DFT results

Within PW6B95-D3(BJ)//ωB97X-D3(BJ), the product complex of the gas-phase ligand exchange SiF3CH3 + Al(CH3)3 → SiF2(CH3)2 + Al(CH3)2F (singlet) (remark: not checked against measurements) is found to have a relative enthalpy at 298 K (vs. separated reactants) of -110.2 kJ mol⁻¹.
the product complex of the gas-phase ligand exchange MoO2(acac)2 + BCl3 → MoO2(acac)Cl + BCl2OC(CH3)(CHC(CH3)(O)) (singlet; acac: acetylacetonate) was studied in PBE0-D3(BJ)//ωB97X-D3(BJ) (remark: not checked against measurements), where its relative enthalpy at 298 K (vs. separated reactants) equals -146.0 kJ mol⁻¹.
the precursor complex in the gas-phase ligand metathesis of TaH₃(CH₃O)₂ with AlH₃ giving TaH₄(CH₃O) and AlH₂(CH₃O) (2S+1 = 1) was studied in PW6B95-D3(BJ)//ωB97X-D3(BJ) (remark: not checked against measurements), where its relative enthalpy at 298 K (vs. separated reactants) equals -171.3 kJ mol⁻¹.
Within PW6B95-D3(BJ)//ωB97X-D3(BJ), the product complex (PC) for the ligand exchange AlH(CH₃)₂(g) + BBr₃(g) → AlH(CH₃)Br(g) + BBr₂CH₃(g) (2S+1 = 1) (remark: not checked against measurements) is found to have a relative enthalpy at 298 K (vs. separated reactants) of -237.5 kJ mol⁻¹.
an intermediate in the gas-phase ligand-exchange reaction WOCl₄ + In(CH₃)₃ → WO(CH₃)Cl₃ + In(CH₃)₂Cl (singlet state, after bond formation but before bond cleavage) was studied in ωB97M-V//ωB97X-D3(BJ) (remark: not checked against measurements), where its relative enthalpy at 298 K (vs. separated reactants) equals -19.6 kJ mol⁻¹.
Within ωB97M-V//ωB97X-D3(BJ), the product complex (PC) for the ligand exchange MoBr₄(g) + Al(CH₃)₃(g) → Mo(CH₃)Br₃(g) + Al(CH₃)₂Br(g) (S = 1) (remark: not checked against measurements) is found to have a relative enthalpy at 298 K (vs. separated reactants) of -136.0 kJ mol⁻¹.
Within PW6B95-D3(BJ)//ωB97X-D3(BJ) (ωB97X-V for some structures), the precursor complex of the gas-phase proton-transfer ligand exchange Ni(acac)2 + HN(CH₃)₂ → Ni(N(CH₃)₂)(acac) + Hacac (triplet; Hacac: acetylacetone (enol), acac: acetylacetonate) (remark: not checked against measurements; a ground state's spin is unsure) is found to have a relative enthalpy at 298 K (vs. separated reactants) of -87.4 kJ mol⁻¹.
Within PBE0-D3(BJ)//ωB97X-D3(BJ), the prereaction complex for gas-phase formation of Sn(CH₃CH₂O)Cl and HCl from SnCl₂ and CH₃CH₂OH by protonolysis (2S+1 = 1) (remark: not checked against measurements) is found to have a relative enthalpy at 298 K (vs. separated reactants) of -74.9 kJ mol⁻¹.